DFT-LDA gives a nanosheet of 3R-MoS2 in R3m (layer count 5) a calculated minimum direct energy gap of 1.445 eV.

GGA-PBEsol gives CuH (10-10) in P63mc (7.3 Å slab) an EA of 4.08 eV.

GGA-PBEsol gives Pb4SnTe5 in C2/m a lattice parameter along the a axis of 15.04 Å, a b of 4.534 Å, a unit-cell parameter c of 11.11 Å, a ρ_calc of 7.986 g/cm³, an average nearest-neighbour interatomic distance of 3.186 Å and an interaxial angle β in the conventional cell of 119.5 °.

HSE06@PBE predicts that the (100) surface of HfGeO4 in Cmmm (6.5 Å film) has a calculated minimum direct energy gap of 3.406 eV.

DFT-LDA predicts that Cd_Al in SrAl2Si2 in P-3m1 (substitution level 1/12) (remark: doubtful: it includes the strain energy of another functional's geometry) has a ΔE_sub of 0.61 eV.

DFT-LDA predicts that a nanosheet of WS2 in P63/mmc (layer count 5) has a calculated minimum direct energy gap of 1.903 eV. When bulk WS2 (P63/mmc) is measured, the smallest direct gap is 2.0 eV (300 K, A exciton transition energy, exciton binding not added).

GGA-PBEsol gives the (11-20) surface of In3Al2AsSb4 in R3m (6.7 Å film) an average nearest-neighbour interatomic distance of 2.675 Å, a film thickness measured between the outermost atomic centers of 5.216 Å and a minimum atomic pair distance r_min of 2.477 Å.

DFT-LDA gives Sc_Ti in SrTiO3 in P4mm (25% Sc doping) a lattice parameter along the a axis of 3.902 Å, a unit-cell parameter c of 3.905 Å, a mean dopant–neighbour distance over the 6 closest atoms of 2.020 Å and a relative variation of the volume per atom of 3.527 %.

GGA-PBE gives the (10-10) surface of NiAs-type RhBi in P63/mmc (14.5 Å film) a DOS near EF (about ±0.2 eV) of 0.654 states/eV per atom.

PET-MAD-S 1.6 (machine-learned potential) gives Ge-IV (1 1 0) (H-terminated 7.3 Å slab) a surface energy referenced to the bulk and molecular H2 of 0.452 J m⁻².

GGA-PBE predicts that ordered Ge0.375Sn0.25Si0.375 in Cm has a G_Hill of 41.55 GPa, a VRH-averaged elastic modulus E of 100.6 GPa, a maximum phonon frequency at Γ (simulation cell) of 438.5 cm-1 and a Ge3Si5–Ge3Sn5 mixing energy (Cm endmembers as reference) of 64.04 meV per atom.

PET-OMat-S (machine-learned potential) gives TiTaMo2Si8 in C222 a formation energy per atom of -0.49 eV/atom.

PET-OMat-S (machine-learned potential) gives VAlSb in P3112 an atomic volume of 17.0 Å³/atom.

HSE06@PBE gives CaFCl (11-20) in P63/mmc (3.9 Å slab) a calculated minimum direct energy gap of 7.424 eV.

GGA-PBE gives Tl3AsSe2S in Cm (remark: doubtful: it includes the strain energy of another functional's geometry) a formation energy per atom of -0.30 eV/atom.

r²SCAN gives ordered MgSn0.5Si0.5N2 in I-4 a hole effective mass (harmonic mean over directions) of 1.095 m_0.